Calculated properties

A surface Ru atom (bonded to 9 Ru, and to I of the adsorbate; 1.2 Å below the adsorbate-free surface's top heavy atom; one of 2 alike) beside intact adsorbed TiI4 on (2×2)-O/Ru(0001) (0.25 ML, hcp hollow) (coverage 0.99 per nm²) was studied in r2SCAN+rVV10 (remark: partly dissociated, with a bond stretched by over 18%; at best metastable, as a reacted form is lower; a bond of the surface opens), where its shortest bond length Ru-Ru equals 2.56 Å, its longest bond length Ru-Ru equals 2.73 Å and its bond length Ru-I (to the adsorbate) equals 2.76 Å.